Calculated properties

C6H5C2H5 adlayer on Mo(110), 1.75 nm² cell, PhEt: ethylbenzene by RPBE//rev-vdW-DF2 (remark: not checked against measurements) → integral adsorption energy per adsorbate at 0.6 nm⁻² (negative if bound) -0.88 eV, integral adsorption energy per adsorbate at 1.1 nm⁻² (negative if bound) -0.82 eV, integral adsorption energy per adsorbate at 1.7 nm⁻² (negative if bound) -0.71 eV, integral adsorption energy per adsorbate at 2.3 nm⁻² (negative if bound) -0.43 eV
otherwise bare amorphous InGaZnO4 slab carrying 1.7 adsorbed HCl per nm², surface area of 1.16 nm² per cell by rev-vdW-DF2//r2SCAN+rVV10 (remark: a rebuilt layer, which a real surface needn't reach; one patch of a glass that a learned potential made) → shift of the vacuum level from the unmodified surface, relative to the potential deep in the slab 0.20 eV
isolated neutral O–Mo diatomic system, zero of energy at infinitely separated atoms, lowest electronic state obtained by scalar-relativistic MP2 (remark: not checked against measurements) → interaction energy at a separation of 0.3 Å 2659.8 eV, interaction energy at a separation of 0.35 Å 1804.5 eV, interaction energy at a separation of 0.4 Å 1269.9 eV, interaction energy at a separation of 0.45 Å 922.7 eV, interaction energy at a separation of 0.5 Å 685.7 eV, interaction energy at a separation of 0.6 Å 385.5 eV
bare RuAl(110), surface Ru atom (bonded to 6 Al and 4 Ru, and to I of the adsorbate; 0.1 Å above the adsorbate-free surface's top heavy atom; one of 2 alike) beside intact adsorbed HI, coverage 1.00 per nm² by r2SCAN on r2SCAN+rVV10 geometries (remark: at best metastable, as a reacted form is lower) → Ru Bader charge (ground state) -1.70 e, Bader charge on Ru in the core-hole state, including the charge of the hole -1.53 e
oxygen vacancy in W(110)/a-HfO2/W(110) stack, interface 1, a-HfO2 side, 9.6 Å from the electrode's surface plane, site bonded to 2 Hf, 8.8×10¹³ /cm² by HSE06 hybrid DFT (remark: one site in one model; only metastable here; not checked against measurements) → E_form (EF = electrode Fermi level, μ referenced to molecular O2) 6.38 eV, O scavenging energy with the electrode interior taking up this site's O interstitially (negative = energy gain) 6.90 eV, ΔE_seg of O from this site to the nearer interface (negative = favourable) 2.02 eV
Y_ad on Y-terminated C15-Al2Y(100), without reconstruction, thermodynamically most stable termination by RPBE (remark: the same calculation in r2SCAN missed its lab check on pure metals' adatoms; its lowest form is Y on Al's site plus Al adatom; uses lower magnetic states in which it wasn't relaxed; this ideal face wouldn't be stable in equilibrium) → migration energy along the slower of two perpendicular surface directions 1.26 eV, activation energy of diffusion, formation plus migration (along the slower of two perpendicular surface axes, stoichiometric crystal at 300 °C) 1.64 eV, migration barrier counted from the lowest metastable state on its path (along the slower of two perpendicular surface axes) 0.71 eV, hopping barrier in the faster of two perpendicular in-plane directions 0.69 eV, activation energy of diffusion, formation plus migration (along the faster of two perpendicular surface axes, stoichiometric crystal at 300 °C) 1.07 eV, migration barrier counted from the lowest metastable state on its path (along the faster of two perpendicular surface axes) 0.15 eV
Hf0.5Zr0.5O2:Co (Pca2₁, 9.38% cation-site substitution, 4.69% of O sites vacant for charge balance), σ = 0, Zr15Hf14Co3O61 SQS (one configuration), monodomain, direction 1 = longest axis, direction 3 = +P defined from the fluorite structure by HSE06 hybrid DFT (remark: not checked against measurements) → C44 65 GPa, C55 58 GPa, C66 87 GPa
the reaction SiIN(C(CH3)(NCH3))(CH3)* → Me-amd* + SiI* on Si-terminated CoSi2(111), Me-amd: N,N'-dimethylacetamidinate by harmonic transition-state theory on r2SCAN+rVV10//rev-vdW-DF2 (remark: the same calculation in rev-vdW-DF2 missed its lab check on barriers) → log10(kf/s⁻¹) at 200 °C 0.7, log10(kf/s⁻¹) at 300 °C 2.7, log10(kf/s⁻¹) at 400 °C 4.2, log10 of the site-normalized backward rate constant in s⁻¹ at unit coverages, 300 °C 1.8
alpha-quartz SiO2, platinum substitutional on silicon, ground-state configuration in each charge state by DD-r2SCAN (remark: the spin is unsure; the supercell may bias an open shell's anisotropy; not checked against measurements) → lowest principal value of the defect elastic dipole, q = +1, Fermi energy at the valence-band maximum (expansion positive) -6.5 eV, median eigenvalue of Pij for q = +1 and EF = Ev (positive = lattice expansion) 0.1 eV, highest principal component of the elastic dipole tensor, P_max (charge state +1, Fermi level at the valence band maximum, positive for expansion of the host) 7.3 eV
gaseous EtPO3H2, name: ethylphosphonic acid by CCSD(T)//ωB97X-D3(BJ) → ionisation energy (vertical) 10.99 eV
non-crystalline In–Ga–Zn oxide with [In]:[Ga]:[Zn] = 3:1:2, O atom (bonded to 4 In; 2.96 Å from the defect) at interstitial H (charge -1; as H on metal; nearest metals Ga at 1.8 Å, In at 1.8 Å, Zn at 2.9 Å, In at 3.0 Å and In at 3.3 Å) by r2SCAN meta-GGA (remark: such values missed their lab check; a learned potential made the glass; usually not the lowest form at this charge) → oxygen-17 quadrupolar coupling C_Q 1.29 MHz, electric field gradient asymmetry parameter 0.77
BH3 on the bare tungsten (110) surface, molecularly adsorbed at 0.88 per nm² by vdW-DF2 (remark: the same calculation in r2SCAN+rVV10 missed its lab check; counts from the monomer, though the vapour can be largely dimers) → adsorption energy, defined as E(adsorbate/surface) − E(surface) − E(free adsorbate) -2.12 eV
α-Al2O3 (R-3c), C on O's site, charge 0, C2 symmetry by RPBE at r2SCAN's lattice → average C–Al bond length over 2 bonds to the defect C 1.924 Å
the (113)[1-10] symmetric tilt grain boundary in C11b WSi2 by PBEsol + spin-orbit coupling + Landauer transport (remark: the same calculation in r2SCAN missed its lab check on pure metals' clean boundaries; sensitive to the cell, as the crystal has few channels) → specific resistance (resistance × area) 18.4 fΩ m², R̄ 74.6 %, Landauer conductance per unit cross-sectional area 0.04049 ×10¹⁵ S/m²
trilayer WS2–MoS2–WS2 stacked AbA–BcB–CaC from the bottom up, bottom-up stacking notation, uppercase anions, strained into a commensurate 1×1 cell by rev-vdW-DF2 (remark: not checked against measurements) → unit cell length a 3.168 Å, interlayer binding energy per van der Waals gap 22.58 meV Å⁻², dipole potential step (upper vacuum relative to lower vacuum) -124.5 mV, 2D polarization Pz (+z upward, normal to the layers) -1.102 pC/m
free-standing puckered monolayer SnSe with two neighboring selenium vacancies in the same atomic plane by HSE06 hybrid DFT (remark: an unsure charge correction; such values missed their lab check) → trap level Et − Ev (0/2-) 1.16 eV, trap depth Ec − Et (0/2-) 0.44 eV, absolute (0/-2) transition level (vacuum level = 0) -3.61 eV
HF adsorbed on bare diamond(100), with symmetric dimers (2×1), coverage 0.99 per nm², intact by r2SCAN+rVV10 (remark: a lower magnetic state wasn't used) → net QTAIM charge of the adsorbate -0.04 e, VL shift upon adsorption 0.27 eV
individual Mo atom on a free-standing 1H-WS2 monolayer in which O occupies one S site of the upper S plane, as adsorbed, incident from above by r2SCAN+rVV10 → QB(Mo) 0.99 e, μ_Mo (Hirshfeld) 3.12 μB, total magnetization 4 μB, minimum Mo–O distance 1.93 Å, minimum Mo–S distance 2.52 Å, minimum Mo–W distance 2.71 Å
gas-phase dissociative electron attachment e⁻ + c-C3F6O → C3F5O⁻ (SMILES FC(F)(F)[C]1OC1(F)F) + F, parent molecule: hexafluoropropylene oxide by B2GP-PLYP-D3(BJ)//ωB97X-D3(BJ) (remark: not checked against measurements) → 0 K thermochemical limit for the reaction 2.35 eV
gas-phase ion-pair formation e⁻ + TiCpF3 → TiF3⁻ + Cp⁺ + e⁻ by PBE0-D3(BJ)//ωB97X-D3(BJ) (remark: not checked against measurements) → 0 K thermochemical limit for the reaction 10.41 eV
cubic BAs (F-43m), Sb on As's site, neutral, 1e20 defects/cm³ by HSE06 (partly with r2SCAN force constants) + T-matrix and Boltzmann transport (remark: the same calculation in r2SCAN missed its lab check) → mode-averaged phonon-defect scattering rate at 1.5 THz with only the interatomic force constants (IFCs) perturbed 0.0053 ns⁻¹, mode-averaged phonon-defect scattering rate at 2 THz with only the interatomic force constants (IFCs) perturbed 0.018 ns⁻¹, mode-averaged phonon-defect scattering rate at 3 THz with only the interatomic force constants (IFCs) perturbed 0.16 ns⁻¹, mode-averaged phonon-defect scattering rate at 4 THz with only the interatomic force constants (IFCs) perturbed 1.4 ns⁻¹, mode-averaged phonon-defect scattering rate at 6 THz with only the interatomic force constants (IFCs) perturbed 6.3 ns⁻¹, mode-averaged phonon-defect scattering rate at 8 THz with only the interatomic force constants (IFCs) perturbed 3.4 ns⁻¹
gas-phase reaction AlH2(iPr-amd) → AlH(CH3CH(CH3)NC(CH2)NCH(CH3)CH3) + H2, iPr-amd: N,N'-diisopropylacetamidinate by transition-state theory on CCSD(T)//PBE0-D3(BJ) with Lindemann falloff (remark: the same calculation in ωB97M-V missed its lab check on main-group rates) → log10(k_uni/s⁻¹) at 300 °C, 100 Pa N2 buffer gas -8.2
reaction RhCp(CO)2* → Rh(CO)2* + (Cp)* on Rh(111) by r2SCAN+rVV10//rev-vdW-DF2 (remark: this method puts whole depositions too far uphill; the slab's lower magnetic state isn't used) → energy change of the surface reaction, each species adsorbed on its own -1.05 eV
Hf-substituted beta-Ga2O3 (C2/m, Ga-site fraction 2.5%, dopant concentration 9.5×10²⁰ cm⁻³), charge-neutral periodic doping, site bonded to 6 oxygen atoms, cell fixed to the undoped r2SCAN lattice, no spin-orbit interaction by r2SCAN meta-GGA (remark: the same calculation in HSE06 missed its lab check) → m*_opt along a (rigid-band model of the undoped host at the same electron density) 0.436 m₀, Drude optical mass parallel to b for the undoped host bands rigidly filled with the same number of conduction electrons 0.424 m₀, rigid-band optical effective mass of the undoped host along c* at the same electron density 0.417 m₀